DD-PBE0 run on O interstitial in an amorphous In-Zn mixed oxide (In:Zn = 1:3 by moles of metal), at a site where it rests at charge 0 as a peroxide ion, with O bonded to Zn at 1.94 Å, Zn at 2.08 Å, Zn at 2.15 Å, and O bonded to Zn at 1.99 Å, Zn at 2.14 Å, Zn at 2.29 Å, Fermi level at the conduction band minimum, against ½O2 (remark: a learned potential made the glass; not checked against measurements, and a related check on crystals missed; a single hole may be bound too weakly; one site in one model; includes a lasting rearrangement of the glass; a lower form of another sort isn't counted) finished: formation energy of the defect in the -1 charge state = 0.75 eV
r²SCAN+rVV10//rev-vdW-DF2 run on Ru(0001) with adsorbed Si(CH3)(OH) (remark: the same calculation in rev-vdW-DF2 missed its lab check) finished: formation energy w.r.t. CH4(g) + SiH4(g) + H2O(g) + H2(g) = -2.50 eV
HSE06 run on an O vacancy holding one H in amorphous In-Zn oxide (In:Zn = 2:1), mean over 3 sites with 4 In around the site, Fermi level at the conduction band minimum, against ½O2 and ½H2 (remark: a learned potential made the glass; not checked against measurements) finished: formation energy of the defect in the +1 charge state = 2.30 eV
r²SCAN+rVV10//rev-vdW-DF2 run on tailed-C7 adsorbed on Rh(211), tailed-C7: a ring of six bare carbon atoms with a seventh on it (remark: the same calculation in rev-vdW-DF2 missed its lab check; the slab's lower magnetic state isn't used) finished: ΔEf [CH4(g)/H2(g) reference] = 12.47 eV
rev-vdW-DF2 run on atomic O adsorbed on Ir(111) precovered with 1.2 (MeCp) per nm², 1.61 nm² cell (remark: this method missed its lab check on clean surfaces) finished: ΔEf [H2O(g)/H2(g) reference] = 0.43 eV
optB88-vdW//rev-vdW-DF2 run on SiClI/TiSi(210) adsorption system (Si-terminated surface, crystal axes chosen so that b < c < a) (remark: the same calculation in rev-vdW-DF2 missed its lab check) finished: formation energy w.r.t. HCl(g) + SiH4(g) + HI(g) + H2(g) = -2.88 eV
rev-vdW-DF2 run on MoF2 adsorbed on Mo(110) precovered with 10.7 C per nm², 1.12 nm² cell (remark: this method missed its lab check on clean surfaces; the surface itself rearranges; the layer rearranges into a higher form than its reference, and a lower one may exist; the layer has a lower arrangement that the search missed; may include a further rebuilding of the surface) finished: formation energy relative to Mo(s), HF(g) and H2(g) = -4.22 eV, coverage-induced change in adsorption energy from the clean surface (positive if weaker) = -2.29 eV
optB88-vdW//rev-vdW-DF2 run on Co(PF3)2 on Co/Si-terminated CoSi2(110) (remark: the same calculation in rev-vdW-DF2 missed its lab check) finished: reaction energy to form it from solid cobalt and gaseous HF, PH3 and H2 = -5.39 eV